Computed values

Q: What does MVS give for Ca2Ni2Ge in C2/c?
A: The near-Fermi-level density of states (DOS, window half-width ≈ 0.2 eV) is 0.574 states/eV per atom.

Q: What does GGA-PBEsol give for the (010) monoclinic PtBa$_6$S$_5$ surface in C2/m (20.1 Å thin film)?
A: The calculated band-gap energy is 1.76 eV.

Q: What does r2SCAN+D3(BJ) give for Ga5AlN4P2 in P3?
A: The calculated largest energy gap near the Fermi level is 0.855 eV and the calculated highest occupied to lowest unoccupied eigenvalue gap is 0.855 eV.

Q: What does GGA-PBEsol give for the (110) tetragonal SnAuSb$_2$ surface in I$\bar{4}$2d (4.5 Å thin film)?
A: The γ$_{surf}$ is 0.48 J/m².

Task: estimate the GGA-PBEsol result for the (101) tetragonal Ga$_5$PdRh$_4$ surface in P4/mmm (11.6 Å thin film).
Answer: avg. NN distance r$_{NN}$ 2.534 Å, vertical distance between the film's topmost and bottommost nuclei 10.84 Å and shortest nearest-neighbor distance 2.436 Å

Q: What does r²SCAN give for the (11$\bar{2}$0) rhombohedral PrKS$_2$ surface in R$\bar{3}$m (4.1 Å thin film)?
A: The IP is 4.23 eV.

Q: What does GGA-PBEsol give for orthorhombic HfMgAs in Fmmm?
A: The bulk elastic modulus is 86 GPa.

Task: estimate the HSE06 result for the $\mathrm{Bi_{Ta}}$ defect (site 2 of 2) in tetragonal MoW$_4$Ta$_3$ in P4/mmm (1/12 substitution).
Answer: near-Fermi-level density of states (DOS, window half-width ≈ 0.4 eV) 0.477 states/eV per atom

Task: estimate the HSE06 result for the $\mathrm{Cd_{Ag}}$ defect (site 2 of 2) in orthorhombic SnHgLa$_4$Ag$_2$ in Pmmm (12.5% Cd doping).
Answer: near-Fermi-level density of states (DOS, window half-width ≈ 0.4 eV) 0.744 states/eV per atom

Q: What does HSE06 give for a neutral W vacancy in Ti3W in Cmcm (32-atom cell, W-rich) (remark: doubtful: it includes the strain energy of another functional's geometry)?
A: The formation energy is 0.94 eV.

Task: estimate the LDA result for a neutral Mg vacancy (site 1 of 3) in Mg6CuGaO8 in P4/mmm (32-atom cell).
Answer: near-Fermi-level density of states (DOS, window half-width ≈ 0.4 eV) 0.141 states/eV per atom

Task: estimate the HSE06 result for the (110) tetragonal Cu$_2$ScY surface in P4/mmm (9.4 Å thin film) (remark: doubtful).
Answer: near-Fermi-level density of states (DOS, window half-width ≈ 0.2 eV) 0.767 states/eV per atom

Task: estimate the r²SCAN result for a neutral Co-on-Si antisite (site 4 of 4) in Co3NiSi8 in C2/m (36-atom cell) (remark: doubtful).
Answer: net spin magnetic moment per cell 2.214 μB and largest atomic spin magnetic moment 1.753 μB

Task: estimate the GGA-PBEsol result for the (101) tetragonal Sn$_4$Fe surface in P4/mcc (4.2 Å thin film).
Answer: work function φ 4.30 eV

Task: estimate the r²SCAN result for the (10$\bar{1}$0) hexagonal Ni$_3$LaSi$_2$ surface in P6$_3$/mmc (3.4 Å thin film).
Answer: near-Fermi-level density of states (DOS, window half-width ≈ 0.2 eV) 1.037 states/eV per atom

Task: estimate the GGA-PBEsol result for the (11$\bar{2}$0) trigonal WCrCN surface in P3m1 (7.0 Å thin film).
Answer: near-Fermi-level density of states (DOS, window half-width ≈ 0.2 eV) 0.476 states/eV per atom

Q: What does GGA-PBEsol give for cubic InZnLaMg in F$\bar{4}$3m?
A: The longitudinal sound speed in the polycrystalline material is 3.885 km/s, the aggregate shear-wave velocity V$_S$ is 2.098 km/s and the θ$_D$ from elastic constants is 242.7 K.

Q: What does HSE06 give for the (0001) hexagonal Cu$_3$Mg$_3$Ca surface in P6$_3$/m (4.2 Å thin film) (remark: doubtful)?
A: The near-Fermi-level density of states (DOS, window half-width ≈ 0.2 eV) is 0.375 states/eV per atom.

Task: estimate the r²SCAN result for monoclinic GaInS$_3$ in Cc.
Answer: median optical excitation energy 6.230 eV

Task: estimate the HSE06 result for the $\mathrm{Li_{Al}}$ defect (site 2 of 2) in rhombohedral Al$_4$C$_3$ in R$\bar{3}$m (1/16 substitution) (remark: doubtful: it includes the strain energy of another functional's geometry).
Answer: energy of substitution 2.84 eV

Task: estimate the PET-OMat-S (machine-learned potential) result for the (110) tetragonal In$_4$Pd$_5$Zr surface in P4/mmm (9.4 Å thin film).
Answer: γ$_{surf}$ 0.82 J/m²

Task: estimate the EAM (force field) result for hexagonal Al$_3$Cu$_3$Ni$_2$ in P$\bar{6}$2m.
Answer: bulk elastic modulus 89 GPa

Q: What does r2SCAN-L give for triclinic Ni$_4$Nb$_5$P$_4$ in P$\bar{1}$?
A: The near-Fermi-level density of states (DOS, window half-width ≈ 0.4 eV) is 0.491 states/eV per atom.

Task: estimate the GW (G0W0 from r2SCAN) result for the neutral $\mathrm{Ga_{Al}}$ defect in orthorhombic Al$_2$Ga$_2$ZnMgO$_8$ in Imm2 (28-atom simulation cell).
Answer: calculated largest energy gap near the Fermi level 5.908 eV and calculated highest occupied to lowest unoccupied eigenvalue gap 5.908 eV

Q: What does r2SCAN+rVV10 give for the neutral $\mathrm{Va_{H}}$ defect (next to 1 O) in monoclinic K$_2$H$_6$CoP$_2$O$_8$ in C2/m (38-atom simulation cell)?
A: The net spin magnetic moment per cell is 7 μB and the largest atomic spin magnetic moment is 2.982 μB.

Task: estimate the LDA result for orthorhombic CrSeI in Pmmn.
Answer: net magnetic moment μ 1.00 μ_B/atom

Task: estimate the r²SCAN result for the (100) orthorhombic ZnCu$_2$Y surface in Pnma (6.8 Å thin film).
Answer: near-Fermi-level density of states (DOS, window half-width ≈ 0.2 eV) 0.503 states/eV per atom

Q: What does SOGGA give for a thin (10$\bar{1}$0)-oriented layer of Y$_3$MgN (film thickness ~8 Å, {211}-oriented with respect to the parent cubic axes)?
A: The work function φ is 2.87 eV.

Q: What does GGA-PBEsol give for tetragonal Ag$_4$Sr in I4/mmm (remark: without LO-TO splitting)?
A: The highest Γ-point phonon frequency is 181 cm-1.

Q: What does HSE06 give for the (10$\bar{1}$0) trigonal In$_3$PAs$_2$ surface in P$\bar{3}$m1 (3.4 Å thin film) (remark: doubtful)?
A: The near-Fermi-level density of states (DOS, window half-width ≈ 0.2 eV) is 0.404 states/eV per atom.

Task: estimate the r2SCAN+rVV10 result for hexagonal perovskite Ta$_4$Ba$_5$O$_{15}$.
Answer: E$_f$ -3.39 eV/atom

Task: estimate the MS1 result for monoclinic PbCu$_2$Te$_3$ in Cm.
Answer: near-Fermi-level density of states (DOS, window half-width ≈ 0.4 eV) 0.494 states/eV per atom